Calculations on Ta diffusion along the coincidence interface of Mo(110) with β-Si3N4(0001) (matched at 15:2 surface cells, rotated by 19.5°, Si3N4 strained by 3.6% and 1.5%) with DFT (r2SCAN) (remark: this method missed its lab check; an idealized interface) yield an energy of substitutional Ta relative to the lowest-energy Ta configuration there of 0.00 eV, an energy of the Ta–vacancy complex on Mo sites above the most stable Ta configuration there of 0.82 eV and an energy of the Ta interstitial/interstitialcy relative to the lowest-energy Ta configuration there of 0.87 eV.
With DFT (r2SCAN), we obtain for Ta diffusion along the (20$\bar{2}$1)[1$\bar{2}$10] symmetric tilt grain boundary in hcp Ru (remark: this method missed its lab check) an energy of substitutional Ta relative to the lowest-energy Ta configuration there of 0.00 eV and an energy of the Ta–vacancy complex on Ru sites above the most stable Ta configuration there of 1.39 eV.
With RPBE, we obtain for Ta diffusion in bulk bcc Mo (remark: the same calculation in r2SCAN missed its lab check) an energy of substitutional Ta relative to the lowest-energy Ta configuration there of 0.00 eV and an energy of the Ta–vacancy complex on Mo sites above the most stable Ta configuration there of 2.76 eV.